Calculated properties

Calculations on one H2O molecule in glassy La2Si2O7 (at one cell's bottleneck, in a ring of 3 La, 1 Si and 4 O atoms, centred 1.66 Å from the nearest atom of the undisturbed glass, closest contact H to O 1.40 Å) with r²SCAN+rVV10 (remark: not checked against measurements; a learned potential made the glass; bonds of the glass change; for the intact gas, which may also react with the glass; a lower site may be missing) yield an activation energy for diffusion, from the most stable site to the top of the easiest path through the glass of 1.70 eV.
With LC-ωPBE-D3(BJ)/SMD//B3LYP-D4 with no outer waters and a literature proton hydration energy, we obtain for the loss of H⁺ from [As(C4H3O6)(OH)3]⁻ to give [As(C4H2O6)(OH)3]²⁻ in aqueous solution (ligand, in any protonation state: L-tartrate) (remark: the same calculation in ωB97M-V/SMD missed its lab check; the method's mean absolute error on like measurements is 4.1 log units) a −log₁₀ Ka (T = 25 °C) of 6.7.
With r²SCAN+rVV10 on rescaled r²SCAN geometries, we obtain for a Cl interstitial (Cl_i) in Ti2AlN (P63/mmc, #194) (p(Cl2) = 1 bar, compound formation neglected) (remark: not checked against measurements) a log10 of the equilibrium concentration of dissolved Cl in atoms per host atom at 100 °C of -29.8, a log10 of the equilibrium concentration of dissolved Cl in atoms per host atom at 400 °C of -18.9 and a log10 of the equilibrium concentration of dissolved Cl in atoms per host atom at 800 °C of -13.8.
With DFT-LDA, we obtain for Sc-substituted m-phase ZrO2 (P21/c) with a Sc cation fraction of 12.5% and a compensating O-vacancy fraction of 3.12% (epitaxially strained to the (001) plane of the polar phase at 0% biaxial strain, in its own lowest-energy orientation, single Zr28Sc4O62 SQS) (remark: not checked against measurements) an energy difference from the polar Pca2_1 film, E − E_film(Pca2_1) of -21.1 meV per formula unit.
With optB86b-vdW on r²SCAN geometries, we obtain for Ca migration by the vacancy mechanism in NbC (Fm-3m) (on Nb's site, paired with a vacancy of Nb, rich limits set by the pure elements or spontaneous vacancies, ignoring other compounds) (remark: the same calculation in r2SCAN missed its lab check; diffusion in real samples may be far faster) a diffusion activation energy at the equilibrium vacancy concentration under Nb-rich conditions of 8.69 eV and a diffusion activation energy at the equilibrium vacancy concentration under C-rich conditions of 8.56 eV.
With rev-vdW-DF2//r²SCAN+rVV10, we obtain for the reaction F(g) → F(surface) on initially bare Si(111), with adatoms and rest atoms (2×2), after adsorbing 19.5 F per nm² (1.53 nm² cell) (remark: r2SCAN+rVV10 missed its lab check on metals; a rebuilt layer, which a real surface needn't reach) a cumulative average reaction energy up to this coverage, starting from zero of -5.34 eV.
With HSE06 hybrid DFT, we obtain for indium on the hafnium site near the interface of a-HfO2 on a-InGaZnO4 (z = 2.1 Å into a-HfO2 (z = 0 at interface 1), bonding neighbors: 7 O) (remark: one site in one model; a metastable level; involves a charge at which the stack's own anions bond to each other; this method missed its lab check; includes rebonding) a configuration-coordinate difference ΔQ between the +1 and 0 charge states of 14.5 amu^½ Å.
Calculations on a Si vacancy (charge -1; spin moment 1 μB; 2.1 Å into the Si0.5Ge0.5 from the interface; nearest its centre are Ge at 2.0 Å, Si at 2.0 Å and Ge at 2.0 Å) in a stack of coherent Si0.5Ge0.5/Si(001) heterostructure with Si0.5Ge0.5 strained to the substrate with PBEsol on HSE06 geometries (remark: atoms' shifts narrowly missed their lab check; one small model of the interface) yield an initial-state contribution to the defect-induced Si 2p binding-energy shift ΔEB of an individual atom 3.6 Å from the defect center (algebraically higher of 2 distinct shifts at that distance) of 0.09 eV, an initial-state shift in the 2p binding energy of one silicon atom caused by the defect centered 3.7 Å away of -0.19 eV, a defect-induced ΔEB(Si 2p) (initial state, averaged over 2 atoms 3.8 Å from the defect center, lower of 2 distinct values there) of -0.30 eV, an initial-state contribution to the defect-induced Si 2p binding-energy shift ΔEB of an individual atom 3.8 Å from the defect center (algebraically higher of 2 distinct shifts at that distance) of -0.21 eV, a defect-induced Ge 2p core-level binding energy shift (initial-state approximation, mean of 3 atoms at 3.9 Å from the defect centre) of -0.26 eV and a defect-induced Si 2p core-level binding energy shift (initial-state approximation, mean of 2 atoms at 3.9 Å from the defect centre) of -0.37 eV.
With PBEsol ΔSCF on r²SCAN+rVV10 geometries, we obtain for an O atom (bonded to C; O-C 1.14 Å; one of 2 alike) of intact adsorbed dicobalt hexacarbonyl tert-butylacetylene on clean Ir(111) surface (surface concentration Γ = 0.63 nm⁻²) (remark: not checked against measurements; partly dissociated, with a bond stretched by over 18%; at best metastable, as a reacted form is lower; a charge-transfer final state, so the main line may lie higher) a ΔEB(O 1s) + Φ(adsorbate-free surface), relative to gaseous Co2(CO)6(HC≡CtBu), O bonded to C of -1.57 eV.
Calculations on the S–S complex (SO–SO) in quartz (SiO2) (P3221, #154) (charge +1, spin 1/2, about C2 symmetry, nucleus: Si with 3 O at 1.59 to 1.60 Å and 1 S at 2.15 Å, 2.15 Å from the atom with the most spin, mean of 2 alike) with PBEsol on HSE06 geometries (remark: the isotropic part lacks core polarization) yield a ²⁹Si a_iso of -0.44 MHz and an A_dip(²⁹Si) (A∥ = A_iso + 2A_dip) of -1.03 MHz.
Calculations on [Ca(C6H5O2)(H2O)5]+ (solvent: water) (pentagonal bipyramidal, singlet, ligand bound by 1 phenolic O and 1 phenolic OH, protonated at coordinated phenolic O; ligand, in any protonation state: catecholate) with ωB97M-V/SMD//B3LYP-D4 with no outer waters yield a HOMO eigenvalue of -7.622 eV, a LUMO level (possibly a diffuse orbital) of 0.404 eV, a continuum solvation free energy ΔG_solv of -327.1 kJ mol⁻¹ and a dipole moment about the center of mass of 17.72 D.
Calculations on the reaction CH2CO* → CHCO* + H* on Cu(111) with harmonic transition-state theory on r²SCAN+rVV10//rev-vdW-DF2 (remark: the same calculation in rev-vdW-DF2 missed its lab check on barriers) yield a log10 of the forward rate constant in s⁻¹ at 200 °C of 5.1, a log10 of the forward rate constant in s⁻¹ at 300 °C of 6.4, a log10 of the forward rate constant in s⁻¹ at 400 °C of 7.4, a log10 of the backward rate constant in site⁻¹ s⁻¹ at 300 °C and unit coverages of 3.4 and a log₁₀ of the surface reaction probability per collision from the gas phase at 300 °C of -4.8.